Computed values

We ran HSEsol on a (110) slab of PdNi4 (~8 Å slab cut parallel to {210} of the cubic parent structure, with Fe occupying the outermost Ni sites) and found that its computed band-gap energy is 0.00 eV.